Simulation summary

Compound; Case; Method; Remark; Quadrupole coupling C_Q of ⁷¹Ga [MHz]; Field-gradient asymmetry η
amorphous InGaZnO4 generated with a cooling rate of 3 K/ps; "Ga atom (bonded to 5 O; 2.53 Å from the defect) at interstitial H (charge +1; as a hydroxyl; nearest metals Ga at 2.5 Å, Ga at 2.5 Å, In at 2.7 Å, In at 2.7 Å and In at 3.0 Å)"; r2SCAN; "such values missed their lab check; a learned potential made the glass"; -10.8; 0.84